Ca5Si2N6 in C2/m
functional: r2SCAN+rVV10
magnetic moment: 0.00 μB/atom

Hf₃N₄Zr₂ in No. 12, (20-3) surface, slab: large
functional: RPBE
adsorption energy of H by RPBE: -1.371 eV

CuLi₂Sn in No. 216
functional: DFT (r2SCAN)
formation energy: -0.33 eV/atom

forsterite (Mg₂O₄Si), oxygen self-interstitial (Oᵢ)
functional: the study of a defect (r2SCAN, against HSE06's band edges)
defect's formation energy in mid-gap, under the growth that favours it: 3.08 eV
interstitial's formation energy in mid-gap, from its element: 1.98 eV